crystal & space group & case & method & remark & result & observed \\
\hline
orthorhombic Ti₅VNiPd & Pmm2, no. 25 & - & r²SCAN & - & unit-cell edge length a 4.945 angstrom; lattice parameter b 4.961 angstrom; lattice constant c 4.890 angstrom; crystallographic density Dx 6.304 g/cm^3; nearest-neighbor distance averaged over all atoms 2.487 angstrom; min. Ti–1NN distance 2.394 angstrom & - \\
monoclinic C₂Cl₄S₂ & P2₁/c, no. 14 & - & rVV10 & - & unit-cell edge length a 6.322 angstrom; lattice parameter b 5.899 angstrom; lattice constant c 9.247 angstrom; crystallographic density Dx 2.239 g/cm^3; nearest-neighbor distance averaged over all atoms 1.810 angstrom; angle β between the conventional lattice vectors a and c 98.50 ° & - \\
tetragonal Mn₄Fe₂GeSi & P4̄m2, no. 115 & pressurized to 16 GPa & r²SCAN & doubtful & unit-cell edge length a 3.924 angstrom; lattice constant c 5.562 angstrom; crystallographic density Dx 8.380 g/cm^3; nearest-neighbor distance averaged over all atoms 2.397 angstrom; min. Fe–1NN distance 2.391 angstrom; maximum distance from Fe to its first-shell neighbors 2.830 angstrom & - \\
monoclinic Ba₂Nb₂O₇ & C2/m, no. 12 & - & r²SCAN & - & unit-cell edge length a 8.001 angstrom; lattice parameter b 10.50 angstrom; lattice constant c 5.454 angstrom; crystallographic density Dx 4.233 g/cm^3; nearest-neighbor distance averaged over all atoms 1.992 angstrom; angle β between the conventional lattice vectors a and c 101.4 ° & - \\
trigonal Al₂BAs₃ & P3m1, no. 156 & - & r²SCAN & - & unit-cell edge length a 3.814 angstrom; lattice constant c 9.479 angstrom; crystallographic density Dx 4.027 g/cm^3; nearest-neighbor distance averaged over all atoms 2.270 angstrom; min. As–1NN distance 2.078 angstrom; maximum distance from As to its first-shell neighbors 2.461 angstrom & - \\
orthorhombic SrPbHf₂O₆ & Imm2, no. 44 & - & GGA-PBEsol & - & unit-cell edge length a 5.782 angstrom; lattice parameter b 8.109 angstrom; lattice constant c 5.814 angstrom; crystallographic density Dx 9.110 g/cm^3; nearest-neighbor distance averaged over all atoms 2.167 angstrom & - \\
trigonal Li₂TiF₆ (lithium hexafluorotitanate) & P3̄1m, no. 162 & - & r²SCAN & - & unit-cell edge length a 4.856 angstrom; lattice constant c 4.429 angstrom; crystallographic density Dx 3.227 g/cm^3; nearest-neighbor distance averaged over all atoms 1.908 angstrom; min. Li–1NN distance 2.009 angstrom; maximum distance from Li to its first-shell neighbors 2.009 angstrom & a = 4.88, c = 4.55 Å (Li2ZrF6 type, high-pressure phase) \\
orthorhombic Y₂CuAgSn & Amm2, no. 38 & pressurized to 2 GPa & r²SCAN & - & unit-cell edge length a 3.569 angstrom; lattice parameter b 4.395 angstrom; lattice constant c 13.98 angstrom; crystallographic density Dx 7.088 g/cm^3; nearest-neighbor distance averaged over all atoms 2.788 angstrom; min. Ag–1NN distance 2.601 angstrom & - \\
tetragonal Tl₂CdZnF₆ & P4/mmm, no. 123 & pressurized to 6 GPa & r²SCAN & - & unit-cell edge length a 4.203 angstrom; lattice constant c 8.269 angstrom; crystallographic density Dx 7.963 g/cm^3; nearest-neighbor distance averaged over all atoms 2.202 angstrom; min. F–1NN distance 1.915 angstrom; maximum distance from F to its first-shell neighbors 2.102 angstrom & - \\
monoclinic Hf₄S₅Te₃ & Pm, no. 6 & - & r2SCAN+D3(BJ) & - & unit-cell edge length a 6.475 angstrom; lattice parameter b 3.758 angstrom; lattice constant c 12.80 angstrom; crystallographic density Dx 6.709 g/cm^3; nearest-neighbor distance averaged over all atoms 2.618 angstrom; angle β between the conventional lattice vectors a and c 92.81 ° & - \\
tetragonal Hf₃ZrGe₄Sb₄ & I4mm, no. 107 & pressurized to 4 GPa & r²SCAN & - & unit-cell edge length a 5.319 angstrom; lattice constant c 17.07 angstrom; crystallographic density Dx 9.658 g/cm^3; nearest-neighbor distance averaged over all atoms 2.801 angstrom; min. Hf–1NN distance 2.834 angstrom; maximum distance from Hf to its first-shell neighbors 3.100 angstrom & - \\
orthorhombic CsBrF₂ & Pnnm, no. 58 & - & r²SCAN & - & unit-cell edge length a 5.871 angstrom; lattice parameter b 7.702 angstrom; lattice constant c 4.917 angstrom; crystallographic density Dx 3.746 g/cm^3; nearest-neighbor distance averaged over all atoms 2.246 angstrom; min. F–1NN distance 1.973 angstrom & - \\
orthorhombic Al₃AsSb₂ & Imm2, no. 44 & pressurized to 6 GPa & r²SCAN & - & unit-cell edge length a 4.140 angstrom; lattice parameter b 12.42 angstrom; lattice constant c 5.842 angstrom; crystallographic density Dx 4.416 g/cm^3; nearest-neighbor distance averaged over all atoms 2.471 angstrom; min. As–1NN distance 2.404 angstrom & - \\
tetragonal SrCa₂LaNi & P4/mmm, no. 123 & - & r²SCAN & - & unit-cell edge length a 5.849 angstrom; lattice constant c 5.329 angstrom; crystallographic density Dx 3.328 g/cm^3; nearest-neighbor distance averaged over all atoms 3.027 angstrom; mean separation ⟨d⟩ between strontium and its 12 closest neighbors 4.016 angstrom & - \\
InAlPSb & R3m & -1.2% biaxial strain in the (0001) plane & r²SCAN & - & unit-cell edge length a 4.178 angstrom; lattice constant c 21.30 angstrom; crystallographic density Dx 4.559 g/cm^3; nearest-neighbor distance averaged over all atoms 2.551 angstrom; min. Al–1NN distance 2.497 angstrom; maximum distance from Al to its first-shell neighbors 2.653 angstrom & - \\
tetragonal Mg₅ZnO₆ & P4̄m2, no. 115 & - & HSE & - & unit-cell edge length a 5.582 angstrom; lattice constant c 5.570 angstrom; crystallographic density Dx 2.707 g/cm^3; nearest-neighbor distance averaged over all atoms 1.968 angstrom; mean separation ⟨d⟩ between magnesium and its 4 closest neighbors 1.969 angstrom & - \\
rhombohedral CdZn₃STe₃ & R3m, no. 160 & - & r²SCAN & - & unit-cell edge length a 8.529 angstrom; lattice constant c 10.54 angstrom; crystallographic density Dx 5.429 g/cm^3; nearest-neighbor distance averaged over all atoms 2.516 angstrom & - \\
triclinic HgGaAlS₃Se & P1, no. 1 & - & r²SCAN & - & unit-cell edge length a 5.621 angstrom; lattice parameter b 5.681 angstrom; lattice constant c 6.478 angstrom; crystallographic density Dx 4.744 g/cm^3; nearest-neighbor distance averaged over all atoms 2.329 angstrom; min. Hg–1NN distance 2.566 angstrom & - \\
tetragonal CuHg₂InSe₄ & I4̄, no. 82 & - & r²SCAN & - & unit-cell edge length a 6.019 angstrom; lattice constant c 11.90 angstrom; crystallographic density Dx 6.899 g/cm^3; nearest-neighbor distance averaged over all atoms 2.505 angstrom; min. Hg–1NN distance 2.688 angstrom; maximum distance from Hg to its first-shell neighbors 2.690 angstrom & - \\
AlBN2 & P3m1 & - & r²SCAN & - & unit-cell edge length a 2.857 angstrom; lattice constant c 4.648 angstrom; crystallographic density Dx 3.325 g/cm^3; nearest-neighbor distance averaged over all atoms 1.642 angstrom; min. N–1NN distance 1.518 angstrom; maximum distance from N to its first-shell neighbors 1.883 angstrom & - \\
rhombohedral Sc₄GaN₅ & R3̄m, no. 166 & - & r²SCAN & - & unit-cell edge length a 3.154 angstrom; lattice constant c 38.19 angstrom; crystallographic density Dx 4.838 g/cm^3; nearest-neighbor distance averaged over all atoms 2.215 angstrom & - \\
orthorhombic CaAg₃Ga₂ & Cmmm, no. 65 & biaxially strained by +1% in the (001) plane & r²SCAN & - & unit-cell edge length a 5.354 angstrom; lattice parameter b 9.848 angstrom; lattice constant c 4.489 angstrom; crystallographic density Dx 7.059 g/cm^3; nearest-neighbor distance averaged over all atoms 2.792 angstrom; min. Ag–1NN distance 2.709 angstrom & - \\
orthorhombic MgPd₅ & Cmmm, no. 65 & pressurized to 4.5 GPa & r²SCAN & - & unit-cell edge length a 3.828 angstrom; lattice parameter b 11.76 angstrom; lattice constant c 3.908 angstrom; crystallographic density Dx 10.51 g/cm^3; nearest-neighbor distance averaged over all atoms 2.733 angstrom; min. Pd–1NN distance 2.730 angstrom & - \\
monoclinic NaYAs₂O₇ & C2, no. 5 & +2% [100] uniaxial strain & r²SCAN & - & unit-cell edge length a 7.265 angstrom; lattice parameter b 9.129 angstrom; lattice constant c 4.930 angstrom; crystallographic density Dx 3.880 g/cm^3; nearest-neighbor distance averaged over all atoms 1.787 angstrom; maximum distance from As to its first-shell neighbors 1.766 angstrom & - \\
triclinic AlIn₃P₂AsSb & P1, no. 1 & - & HSE & - & unit-cell edge length a 6.007 angstrom; lattice parameter b 6.012 angstrom; lattice constant c 7.307 angstrom; crystallographic density Dx 4.848 g/cm^3; nearest-neighbor distance averaged over all atoms 2.497 angstrom; min. As–1NN distance 2.491 angstrom & - \\
monoclinic Cd₃Ga₃Sb₃SeS₂ & Cm, no. 8 & - & r²SCAN & - & unit-cell edge length a 7.416 angstrom; lattice parameter b 12.85 angstrom; lattice constant c 7.403 angstrom; crystallographic density Dx 5.269 g/cm^3; nearest-neighbor distance averaged over all atoms 2.497 angstrom; angle β between the conventional lattice vectors a and c 109.5 ° & - \\
trigonal CdHg₂SeTe₂ & P3m1, no. 156 & - & r²SCAN & - & unit-cell edge length a 4.558 angstrom; lattice constant c 11.14 angstrom; crystallographic density Dx 7.023 g/cm^3; nearest-neighbor distance averaged over all atoms 2.756 angstrom & - \\
trigonal AlAsSiSe & P3m1, no. 156 & +2% [112̄0] uniaxial strain & HSE06+D3 & - & unit-cell edge length a 3.712 angstrom; lattice constant c 8.115 angstrom; crystallographic density Dx 3.542 g/cm^3; nearest-neighbor distance averaged over all atoms 2.404 angstrom; min. Al–1NN distance 2.419 angstrom; maximum distance from Al to its first-shell neighbors 2.432 angstrom & - \\
tetragonal VPdNi₂Ge₂ & P4mm, no. 99 & - & r²SCAN & - & unit-cell edge length a 3.588 angstrom; lattice constant c 6.199 angstrom; crystallographic density Dx 8.741 g/cm^3; nearest-neighbor distance averaged over all atoms 2.414 angstrom; min. Ni–1NN distance 2.373 angstrom; maximum distance from Ni to its first-shell neighbors 2.838 angstrom & - \\
trigonal CdZnSeTe & P3m1, no. 156 & biaxially strained by -4.5% in the (0001) plane & HSE & - & unit-cell edge length a 4.136 angstrom; lattice constant c 14.72 angstrom; crystallographic density Dx 5.853 g/cm^3; nearest-neighbor distance averaged over all atoms 2.566 angstrom; min. Se–1NN distance 2.454 angstrom; maximum distance from Se to its first-shell neighbors 2.613 angstrom & - \\
tetragonal ZrO₂ (zirconia) & P4₂/nmc, no. 137 & pressurized to 15 GPa & r²SCAN & - & unit-cell edge length a 3.539 angstrom; lattice constant c 5.062 angstrom; crystallographic density Dx 6.455 g/cm^3; nearest-neighbor distance averaged over all atoms 2.073 angstrom; min. O–1NN distance 2.073 angstrom; maximum distance from O to its first-shell neighbors 2.073 angstrom & ZrO2 (tetragonal, P42/nmc) at ambient pressure: a = 5.11 Å (face-centred fluorite-type cell), density 6.16 g/cm³ \\
Cs2ZrCl6 & P-3m1 & - & r²SCAN & - & unit-cell edge length a 7.340 angstrom; lattice constant c 6.060 angstrom; crystallographic density Dx 3.346 g/cm^3; nearest-neighbor distance averaged over all atoms 2.745 angstrom; average nearest-neighbor distance for chlorine atoms 2.479 angstrom & Cs2ZrCl6 (cubic, Fm-3m): density 3.33 g/cm³ \\